Calculated properties

compound & case & method & remark & result \\
\hline
a-SiO$_2$ (4.1 Si-CH$_3$/nm²) & etch step (*O)2Si(CH3)2 + HF(g) + NH3(g) → (*O)2SiF(CH3) + CH4(g) + NH3(g) (HF replacing CH3, with NH3 as the proton's relay), 1.45 nm² slab cell, reaction at the Si with starting bonds of 1.64 and 1.65 Å to O and 1.84 and 1.85 Å to C, of which the 1.84 Å one is cleaved & HSE06-D3(BJ)//r²SCAN+rVV10 with a ωB97M-V cluster correction & not checked against measurements; a better way to the gas may need less; may include the release of crowding strain; one patch of a glass that a learned potential made; one site of one small amorphous model & energy required to desorb both gaseous products 0.42 eV \\
hydroxylated m-HfO$_2$($\bar{1}$11) with 2.3 terminal and 2.3 bridging OH plus 2.3 H$_2$O per nm² & etch step *Hf + *OH + HF(g) + H2O(g) → *Hf-F + H2O(g) + H2O(g) (HF turning OH into H2O, with H2O as the proton's relay), 1.31 nm^2 surface supercell & rev-vdW-DF2//r²SCAN+rVV10 & not checked against measurements; a better way to the gas may need less & E$_{des}$ of both gaseous products 1.71 eV \\